Simulation summary

compound & system & theory & remark & longitudinal bulk acoustic wave velocity along the c axis, open circuit [km s⁻¹] \\
\hline
(Mg, Zr)-codoped w-AlN with Mg on 8.33% and Zr on 8.33% of cation sites & (0001) epitaxial film, 0% biaxial strain, alloy modeled by one Al$_{40}$Mg$_{4}$Zr$_{4}$N$_{48}$ SQS & DFT-PBEsol & not checked against measurements & 9.51 \\
wurtzite AlN with Mg and Zr substituting for 12.5% and 12.5% of all cations, respectively, and successively filling neighboring (0001) planes & no external stress, supercell composition Al$_{36}$Mg$_{6}$Zr$_{6}$N$_{48}$ & DFT (LDA) & - & 9.45 \\